| crystal | case | functional | remark | A_iso(⁸⁹Y) [MHz] | ⁸⁹Y uniaxial hyperfine constant (A∥ − a_iso)/2 [MHz] |
|---|---|---|---|---|---|
| C-type Y2O3 | Y-site vacancy paired with substitutional N on the O site, charge -1, spin 1/2, on the Y site with 6 O at a mean 2.28 Å, about C1 symmetry, nucleus: Y with 5 O at 2.25 to 2.30 Å and 1 N at 2.41 Å, 2.41 Å from the atom with the most spin | DD-PBE0 on HSE06 geometries | this charge is never the stable one; the isotropic part lacks core polarization | 5.33 | -0.73 |